With DFT (PBEsol), we obtain for a nanosheet of Si4SeS7 (remark: doubtful: it includes the strain energy of another functional's geometry) a ΔE_mix vs. isostructural 2D SiS2 and 2D SiSe2 of 2.591 meV atom⁻¹.